We ran PBE0-D3(BJ)/SMD//B3LYP-D4 with no outer waters on the aqueous conversion of [Cu(C2H8N2)(H2O)]⁺ (distorted trigonal planar, singlet, ligand bound by 2 amine N) to [Cu(C2H8N2)(H2O)2]⁺ (T-shaped, singlet, ligand bound by 1 amine N) (balanced by liquid water; ligand, in any protonation state: ethylenediamine) (remark: not checked against measurements) and found that its ΔG⦵ at 25 °C is 23.3 kJ mol⁻¹.